With r²SCAN+rVV10, we obtain for dicarbonyl(methylcyclopentadienyl)(nitrosyl)molybdenum adsorbed on pristine Ru(0001) (1.01 nm² cell) a minimum interatomic distance between C of the adsorbed molecule and Ru of the substrate surface of 2.05 Å, a minimum interatomic distance between N of the adsorbed molecule and Ru of the substrate surface of 2.01 Å, a minimum interatomic distance between Mo of the adsorbed molecule and Ru of the substrate surface of 2.82 Å, a maximum fractional increase in the molecule's Mo-N bond length upon adsorption of 16 % and a net Bader charge on the adsorbed molecule of -1.49 e.